{"formula": "amorphous SiO2 with 4.1 OH/nm²", "case": "reaction O-H* + HfCpCl3 → O-Hf(C5H5)Cl2* + HCl (HfCpCl3 = trichloro(cyclopentadienyl)hafnium) at a full inhibitor layer of bis(dimethylamino)dimethylsilane (bound by SiMe2(NMe2)2 + H* → SiC4H12N* + C2H7N; 2.1 per nm²), less one molecule per cell,, simulation cell cross-section 1.45 nm²", "xc": "HSE06-D3(BJ)//r2SCAN+rVV10", "remark": "not checked against measurements; one patch of a glass that a learned potential made; the reference layer relaxed to a lower form; the slab has a lower form", "E_TS − E(separated reactants) [eV]": -0.16, "E_a from the adsorbed state [eV]": 0.69, "ΔE‡ shift of the TS level by the inhibitor (inhibited − uninhibited, best site on each) [eV]": 0.34, "adsorbed-product state energy with respect to the isolated reactants [eV]": -0.59, "reaction energy including product desorption, relative to the separated reactants [eV]": -0.26}